Computed values

NiTa2O6 (space group P42/mnm), V substituting for Ta, 1 in 8 | HSE | calculated widest gap near the Fermi level 3.104 eV | calculated gap between filled and empty levels 3.104 eV | net spin moment of the cell 8 μB | largest spin moment on one atom 1.733 μB
Al6CuTa (space group P4/mmm), Mn_{Cu}, 1 out of 4 | optB88-vdW | density of states within about 0.4 eV of the Fermi level 0.472 states/eV per atom
Cl6Rb2Te (101) surface (space group I4/m), 11.8 Å thick | PET-MAD-S 1.6+D3(BJ) (machine-learned potential) | surface energy 0.2 J/m²
CaRhSi (space group P4/nmm), Ni_{Si}, 1 out of 8 | r²SCAN | lattice constant a 4.130 Å | lattice constant c 6.899 Å | mean distance from the doped site to its 4 nearest neighbours 2.586 Å | change in volume per atom 0.400 %